Computed values

| Formula | Space group | Functional | Remark | Mixing energy relative to Ru2Al3 and Ru2Ge3 in the I4/mmm structure [meV/atom] |
|---|---|---|---|---|
| Ru4Al3Ge3 | Cmmm | SCAN | doubtful: it includes the strain energy of another functional's geometry | -47.67 |